DFT results

[r2SCANh] trigonal BaSrAg2P2 (barium strontium silver phosphide) (space group P-3m1): calculated VBM–CBM gap = 0.84 eV
[PBEsol+DMFT] TiAlSe (space group P4/nmm), on the lattice of ZrAlSe: calculated VBM–CBM gap = 0.00 eV
[DFT (PBEsol)] MgCu2S2 (space group R-3m): calculated VBM–CBM gap = 0.73 eV
[DFT-LDA] trigonal ordered In0.75Al0.25Sb (space group P3m1) (remark: doubtful: the gap is so narrow that the bands may be crossed or inverted): calculated VBM–CBM gap = 0.07 eV
[HISS] tetragonal TaCoGe (tantalum cobalt germanide) (space group P4/nmm), +1.5% uniaxial deformation along [001], cell otherwise fixed: calculated VBM–CBM gap = 0.00 eV
[hybrid DFT (HSE06)] zinc blende Si0.5Ge0.5: calculated VBM–CBM gap = 1.09 eV; vs experiment: Si0.5Ge0.5 (alloy, amorphous): optical gap = 1.45 eV (film, hydrogenated a-Si,Ge:H, about 50 at.% Ge, glow discharge, Tauc plot)
[DFT (r2SCAN)] tetragonal NbSiP (space group P4/nmm), sheared by +1.5% between the [001] and [110] axes: calculated VBM–CBM gap = 0.00 eV
[hybrid DFT (HSE06)] monoclinic intermetallic VNi (space group P21/m), -0.8% axial strain in the [010] direction: calculated VBM–CBM gap = 0.00 eV
[RS-DDH] zinc-blende AlAs (space group F-43m), +3% shear strain between [001] and [110]: calculated VBM–CBM gap = 1.97 eV; vs experiment: unstrained AlAs (zincblende, F-43m): band gap = 2.15 eV (298 K)
[DFT (PBEsol)] triclinic V2O5 (vanadia) (space group P-1), P = 6 GPa (remark: doubtful: two programs disagree under PBEsol): calculated VBM–CBM gap = 1.26 eV; vs experiment: V2O5 (Pmmn) at ambient pressure: band gap = 2.2 eV (indirect)
[DFT (r2SCAN)] orthorhombic NbZr2C (niobium zirconium carbide) (space group Cmcm), +3% (010) biaxial strain, out-of-plane dimension fixed: calculated VBM–CBM gap = 0.00 eV
[vdW-DF-cx] monoclinic Rb2HfCl2I4 (space group C2/m), -1% axial strain in the [100] direction: calculated VBM–CBM gap = 2.20 eV
[hybrid DFT (HSE06)] orthorhombic intermetallic Y2Ir2In (space group Immm), +1.5% equibiaxial strain in (100): calculated VBM–CBM gap = 0.00 eV
[r2SCANh] monoclinic CuNbO3 (copper niobium oxide) (space group C2/m), -2% equibiaxial strain in (001): calculated VBM–CBM gap = 2.11 eV; vs experiment: unstrained CuNbO3 (C2/m): band gap = 2.0 eV (approximate value)
[GW (G0W0@HSE06)] monoclinic BiSb3SeTe5 (space group Cm): calculated VBM–CBM gap = 0.37 eV
[hybrid DFT (HSE06)] Pb4CGe3 (space group P-4m2), -3% biaxial strain in the (001) plane: calculated VBM–CBM gap = 0.00 eV